According to HSE06-D3(BJ)//r2SCAN+rVV10, the ligand transfer F* + TiCl4 → Cl* + TiFCl3, which hands Cl to a top Al atom (originally bonded to 5 F; already with 1 Cl in place of as many F) on α-AlF3(01-12) at its fivefold site (1.92 nm² cell) (remark: r2SCAN+rVV10 missed its lab check on barriers; a higher saddle may lie on the way; no saddle was found; other bonds change too; the barrier may be largely the molecule's release from another site; the ligand ends on another atom) has an overall barrier including desorption (largest rise from any state to a later one) of 1.63 eV.
At the rev-vdW-DF2 level, outward migration of nitrogen at the Ru(10-15) stepped surface (N coverage 1.0 nm⁻², lowest-energy subsurface site (depth ≤ 2.15 Å) → lowest-energy adsorption site) (remark: this method missed its lab check) shows an overall electronic energy barrier (w/o ZPVE) of 0.02 eV, a ZPE correction to the activation energy of -0.02 eV and a pre-exponential factor at 300 °C of 6.4e+12 s⁻¹.
At the RPBE on rescaled rev-vdW-DF2 geometries level, N diffusion toward the bulk at the Al-terminated Al3Ti(110) surface (θ_N = 1.4 atoms/nm², lowest surface minimum → lowest subsurface minimum ≤ 2.15 Å deep) (remark: not checked against measurements) shows an overall electronic energy barrier (w/o ZPVE) of 1.13 eV.
At the BEEF-vdW on rescaled rev-vdW-DF2 geometries level, out-diffusion of O toward the Mo/Si-terminated t-MoSi2(110) surface (O areal density 1.9 nm⁻², from the energetically preferred site 2.15–4.3 Å below the surface to that in the top 2.15 Å) (remark: not checked against measurements) shows an overall electronic energy barrier (w/o ZPVE) of 0.79 eV.
At the rev-vdW-DF2 level, F diffusion toward the bulk at the Al-terminated NiAl(100) surface (weakest-bound of 3 F adatoms per supercell (4.5 atoms/nm²), from its preferred subsurface site in the top 2.15 Å to its preferred site 2.15 to 4.3 Å below the surface, others still adsorbed) (remark: not checked against measurements; metastable, as a structure with another adatom moved lies lower) shows an overall electronic energy barrier (w/o ZPVE) of 1.08 eV, a ZPE correction to the activation energy of -0.01 eV and a pre-exponential factor at 300 °C of 3.6e+12 s⁻¹.
At the r2SCAN+rVV10 level, the ligand transfer F* + GaCl3 → Cl* + GaFCl2, which hands Cl to a top La atom (originally bonded to 9 F) on (0001) LaF3 surface (1.33 nm² supercell) (remark: this method missed its lab check on barriers; a higher saddle may lie on the way; a lower path may exist; a more strongly bound state lies off this path) shows an overall barrier including desorption (largest rise from any state to a later one) of 1.96 eV.
At the BEEF-vdW on rescaled rev-vdW-DF2 geometries level, Si in-diffusion at γ-TiAl(110) with Al termination (indices of the four-atom cell, 1.5 Si atoms/nm², from its most stable site on the surface to that up to 2.15 Å deep) (remark: not checked against measurements; metastable, as a structure with a displaced host atom lies lower; a whole plane shifted sideways, so it may depend on the slab's size; a lower route may have been missed; the saddle leads to a state with a displaced host atom) shows an overall electronic energy barrier (w/o ZPVE) of 1.95 eV.
At the ωB97M-V//r2SCAN+rVV10 level, the reaction O-H* + Zr(NEtMe)4 → O-Zr(NEtMe)3* + HNEtMe (first ligand exchange) on hydroxylated hexagonal La2O3(0001), with 10.0 OH per nm² (1.20 nm² cell) (remark: r2SCAN+rVV10 missed its lab check on barriers; crowded by its periodic images; includes a rearrangement after desorption) shows an overall energy barrier including desorption (largest rise from any state to a later one) of 0.34 eV.
At the rev-vdW-DF2//r2SCAN+rVV10 level, the etch step (*O)3SiH + HF(g) + H2O(g) → (*O)2SiHF + *OH + H2O(g) (HF breaking the Si-O back bond, with H2O as the proton's relay) on (101) α-cristobalite SiO2 bearing 4.9 Si-H bonds per nm² (cell area 1.63 nm²) (remark: r2SCAN+rVV10 missed its lab check on barriers; a better way to the gas may need less) shows an overall energy barrier (largest increase from any state to a subsequent one, including desorption) of 0.91 eV.
At the RPBE on rescaled rev-vdW-DF2 geometries level, out-diffusion of F toward the Ni-terminated δ-Ni2Si(100) surface (in the b < a < c setting, F surface density 1.9 atoms/nm², from the most stable site in the top 2.15 Å to the most stable adsorbed site) (remark: not checked against measurements; the saddle leads to a state with a displaced host atom) shows an overall electronic energy barrier (w/o ZPVE) of 0.29 eV.
At the RPBE//r2SCAN+rVV10 level, the ligand transfer F* + SiHCl(CH3)2 → Cl* + SiHF(CH3)2, which hands Cl to a top Pb atom (originally bonded to 7 F) on beta-PbF2 (111) (1.35 nm² supercell) (remark: r2SCAN+rVV10 missed its lab check on barriers; a more strongly bound state lies off this path) shows an overall barrier including desorption (largest rise from any state to a later one) of 0.84 eV.
At the r2SCAN+rVV10 on rescaled rev-vdW-DF2 geometries level, S migration (outward) at Mo3Si(110) (Si termination) (S areal density 1.5 nm⁻², from the energetically preferred site 2.15–4.3 Å below the surface to that in the top 2.15 Å) (remark: not checked against measurements; metastable, as a structure with a displaced host atom lies over 1 eV lower) shows an overall electronic energy barrier (w/o ZPVE) of 1.00 eV.
At the r2SCAN+rVV10 level, the etch step *Zn + *OH + HF(g) + NH3(g) → *Zn-F + H2O(g) + NH3(g) (HF turning OH into H2O, with NH3 as the proton's relay) on hydroxylated wurtzite ZnO(0001) with 5.6 bridging OH per nm² (cell area 1.08 nm²) (remark: not checked against measurements; a better way to the gas may need less; a higher saddle may lie on the way; a lower path may exist; the polar slab has an unscreened field; the saddle covers only a later part of the step) shows an overall energy barrier (largest increase from any state to a subsequent one, including desorption) of 2.04 eV.
At the r2SCAN+rVV10 level, the ligand transfer F* + Ga(CH3)3 → CH3* + GaF(CH3)2, which hands CH3 to a top Zr atom (originally bonded to 5 F and 3 O) on fluorinated (-111) surface of monoclinic ZrO2 with 18.0 F atoms per nm² (1.33 nm² supercell) (remark: this method missed its lab check on barriers; a lower path may exist; a more strongly bound state lies off this path; the starting site has a lower form; the surface is metastable, as it has a lower form) shows an overall barrier including desorption (largest rise from any state to a later one) of 1.53 eV.
At the RPBE//r2SCAN+rVV10 level, the reaction O-SnMe(NMe2)2* + H2O → O-SnMe(NMe2)(OH)* + HNMe2 (co-reactant's ligand exchange; following O-H* + SnMe(NMe2)3 → O-SnMe(NMe2)2* + HNMe2; the grafted Sn is bonded to one O and one OH of the surface) on hydroxylated rutile SnO2(110) with 4.7 terminal OH and 4.7 bridging OH per nm² (1.29 nm² supercell) (remark: r2SCAN+rVV10 missed its lab check on barriers; a barrierless path may exist; a lower path may exist; a structure isn't fully relaxed; charge probably enters the slab's conduction band, so it's sensitive to the k-mesh and method; no saddle was found; sensitive to the slab's thickness) shows an overall energy barrier including desorption (largest rise from any state to a later one) of 0.69 eV.
According to BEEF-vdW on rescaled rev-vdW-DF2 geometries, outward diffusion of B at the Si-terminated MnP-type RhSi(011) surface (axes b < a < c, 1.3 B atoms/nm², from its most stable site up to 2.15 Å deep to that on the surface) (remark: not checked against measurements; metastable, as a structure with a displaced host atom lies lower) has an overall electronic energy barrier (w/o ZPVE) of 0.68 eV.